First-principles data

MnNiSi (Pnma); DFT (PBEsol); current-weighted average electron MFP ⟨ℓ⟩ at 300 K: 14 nm; current spin polarization (majority spin positive): 82 %
MgTiIrGa (F-43m); r2SCAN meta-GGA; NN Mg–Ga separation: 2.69 Å; NN Mg–Ti separation: 2.69 Å; NN Ti–Ir separation: 2.69 Å